Calculated properties

When Ti3Nb2Al3 [P63/mcm] (+0.75% biaxial strain in the (10-10) plane) is calculated with PET-MAD-S 1.6 (machine-learned potential), the E_strained − E_unstrained is 1.147 meV per atom and the half-trace of the in-plane stress tensor (compression negative) is 1.470 GPa.

We ran DFT-PBE on Ga2AlPAs2 [P3m1, no. 156] (+1% biaxial strain in the (0001) plane, other dimensions held) and found that its E_strained − E_unstrained is 2.365 meV per atom and its half-trace of the in-plane stress tensor (compression negative) is 1.632 GPa.

We ran DFT-PBE on GaP (gallium monophosphide) [R-3m, no. 166] (+2% biaxial strain in the (11-20) plane, other dimensions held) and found that its E_strained − E_unstrained is 8.565 meV per atom and its half-trace of the in-plane stress tensor (compression negative) is 3.301 GPa.

We ran PET-OMAD-S (machine-learned potential) on BaAlBO3F2 [P-62c, no. 190] (-0.5% biaxial strain in the (0001) plane) and found that its E_strained − E_unstrained is 0.355 meV per atom and its half-trace of the in-plane stress tensor (compression negative) is -0.980 GPa.

When diamond (carbon) (-1% uniaxial strain along [001]) is calculated with vdW-DF-cx, the E_strained − E_unstrained is 1.791 meV per atom and the σ (uniaxial, tension positive) is -10.09 GPa.

When Ta3V3GaGe [R3] (+0.75% biaxial strain in the (10-10) plane) is calculated with PET-MAD-S 1.6 (machine-learned potential), the E_strained − E_unstrained is 1.337 meV per atom and the half-trace of the in-plane stress tensor (compression negative) is 1.874 GPa.

When Zn2SeTe [P3m1, no. 156] (+3% biaxial strain in the (0001) plane) is calculated with PET-OMat-S+D3(BJ) (machine-learned potential), the E_strained − E_unstrained is 15.41 meV per atom and the half-trace of the in-plane stress tensor (compression negative) is 3.048 GPa.

We ran DFT-PBE on Ge5Sn3 [P3m1, no. 156] (-3.6% uniaxial strain along [0001]) (remark: doubtful) and found that its E_strained − E_unstrained is 12.41 meV per atom.

We ran DFT-PBE on Zr2Nb3C2N3 [Cm, no. 8] (+1.5% uniaxial strain along [100]) (remark: doubtful: it includes the strain energy of another functional's geometry) and found that its E_strained − E_unstrained is -1.479 meV per atom.

When Sc3AlN4 [I4/mmm, no. 139] (+0.5% biaxial strain in the (001) plane) is calculated with PET-MAD-S 1.6 (machine-learned potential), the E_strained − E_unstrained is 0.707 meV per atom and the half-trace of the in-plane stress tensor (compression negative) is 2.120 GPa.

We ran PET-OMAD-S (machine-learned potential) on Mg2Cd3ZnTe6 [C222, no. 21] (+1% uniaxial strain along [100]) and found that its E_strained − E_unstrained is 0.246 meV per atom and its σ (uniaxial, tension positive) is 0.246 GPa.

We ran MACE-MPA-0 (machine-learned potential) on Cu2ZrP2 [P-3m1, no. 164] (+0.8% biaxial strain in the (0001) plane) and found that its E_strained − E_unstrained is 1.513 meV per atom and its half-trace of the in-plane stress tensor (compression negative) is 1.933 GPa.

We ran EAM (force field) on Fe5Ni [Cmmm, no. 65] (-1.5% biaxial strain in the (001) plane) and found that its E_strained − E_unstrained is 6.212 meV per atom and its half-trace of the in-plane stress tensor (compression negative) is -5.980 GPa.

When Al4P3As [P-4m2, no. 115] (+0.75% biaxial strain in the (001) plane) is calculated with DFT-PBE, the E_strained − E_unstrained is 0.874 meV per atom and the half-trace of the in-plane stress tensor (compression negative) is 0.897 GPa.

When Ba2SrTi3O9 [Cmmm, no. 65] (-0.75% uniaxial strain along [001]) is calculated with DFT-PBE, the E_strained − E_unstrained is 0.602 meV per atom and the σ (uniaxial, tension positive) is -1.852 GPa.

We ran DFT-PBE on Ta2VN3 [P-6, no. 174] (-2.25% biaxial strain in the (0001) plane) and found that its E_strained − E_unstrained is 23.73 meV per atom and its half-trace of the in-plane stress tensor (compression negative) is -15.61 GPa.

When Hg2Zn5S6Se [R3m, no. 160] (-2.25% biaxial strain in the (0001) plane, other dimensions held) is calculated with WC, the E_strained − E_unstrained is 10.76 meV per atom and the half-trace of the in-plane stress tensor (compression negative) is -3.792 GPa.

We ran EAM (force field) on CoAg [P-6m2, no. 187] (-3% biaxial strain in the (11-20) plane, other dimensions held) and found that its E_strained − E_unstrained is 26.36 meV per atom and its half-trace of the in-plane stress tensor (compression negative) is -10.50 GPa.

When CoB (cobalt monoboride) [Cmcm, no. 63] (-1.2% uniaxial strain along [100]) is calculated with DFT-PBEsol (remark: doubtful: it includes the strain energy of another functional's geometry), the E_strained − E_unstrained is -1.634 meV per atom.

We ran PET-OMat-S (machine-learned potential) on TaVNbCN2 [Amm2, no. 38] (-3% biaxial strain in the (010) plane) and found that its E_strained − E_unstrained is 33.67 meV per atom and its half-trace of the in-plane stress tensor (compression negative) is -16.78 GPa.

We ran PET-OMAD-S (machine-learned potential) on hexagonal tungstic oxide [P6/mmm, no. 191] (+1% uniaxial strain along [1-100]) and found that its E_strained − E_unstrained is 1.603 meV per atom and its σ (uniaxial, tension positive) is 3.433 GPa.

We ran GFN1-xTB (tight binding) on GaAlPAs [P3m1, no. 156] (+1% biaxial strain in the (0001) plane, other dimensions held) and found that its E_strained − E_unstrained is 2.139 meV per atom and its half-trace of the in-plane stress tensor (compression negative) is 1.504 GPa.

We ran PET-OMat-S (machine-learned potential) on SnGeSb4Se8 [Cm] (-1.5% biaxial strain in the (010) plane) and found that its E_strained − E_unstrained is 2.276 meV per atom and its half-trace of the in-plane stress tensor (compression negative) is -0.882 GPa.

When Ge5SiN8 [R-3m, no. 166] (-3.6% uniaxial strain along [1-100], other dimensions held) is calculated with DFT (LDA), the E_strained − E_unstrained is 22.38 meV per atom and the σ (uniaxial, tension positive) is -21.96 GPa.